Co2Sb2TeS [P21] was studied in HSE (remark: doubtful: it includes the strain energy of another functional's geometry), where its enthalpy of formation equals -0.2 eV per atom. Within vdW-DF-cx, a Ge atom occupying an Al lattice site (site 3 of 3) in rhombohedral Au$_{8}$Al$_{3}$ [R$\bar{3}$c] (1 out of 12) is found to have a D(E) averaged from about 0.4 eV below to about 0.4 eV above E$_{F}$ of 0.215 states/eV per atom.